Ge₄N₈SiSn (R3m)
functional: DFT-HSE06
remark: doubtful: it includes the strain energy of another functional's geometry
excess enthalpy over a mechanical mixture of R3m Ge₂SiN₄ and R3m Ge₂SnN₄: 56.6 meV per atom